Simulation summary

r2SCAN meta-GGA run on P-for-Si substitutional defect at the coincidence heterointerface between C54 TiSi2(001) and Ta-terminated WC-type TaN(0001), ground-state site, one solute per 1.38 nm², 7:19 surface-cell ratio, relative rotation 4.2°, TaN under -1.2% and -1.8% strain, lattice constants a < b < c (remark: an idealized interface, with no sites tried inside the TaN; the host has moments that may be an artifact) finished: nearest Si neighbor distance of the P solute = 2.35 angstrom, nearest Ti neighbor distance of the P solute = 2.40 angstrom, nearest Ta neighbor distance of the P solute = 2.51 angstrom, Bader charge of the P solute = -1.45 e, V_Vor(P solute) = 14.0 Å^3